First-principles data

- melt-quenched amorphous InGaZnO4 (quench rate 270 K/ps), O atom (bonded to 1 In, 1 Ga and 2 Zn; 2.76 Å from the defect) at an O vacancy holding one H (charge -1; as H on metal; the missing O was bonded to 1 In, 1 Ga and 2 Zn; nearest metals Ga at 1.9 Å, Zn at 2.1 Å, In at 2.3 Å, Ga at 2.4 Å and Zn at 2.5 Å): r²SCAN (remark: not checked against measurements; a learned potential made the glass; metals trap two of the electrons, and in HSE06 such forms are almost never as stable as charge +1; without the cell's charged background, about 0.2 eV higher per unit of positive charge; with the core hole its sign may differ) initial-state contribution to the O 1s binding energy shift from the average over O atoms in the defect-free film -0.09 eV, initial-state chemical shift of the O 1s XPS binding energy from the same atom's defect-free value 0.03 eV